Computed values

## Na₃H₂I, (100) film, ~9 Å thick, indexed on the ordered crystal's axes, outermost Na replaced by Rb
PBEsol results
out-of-plane distance between the outermost atoms: 7.813 Å
distance from a substituted site to the nearest host atom in the film: 2.694 Å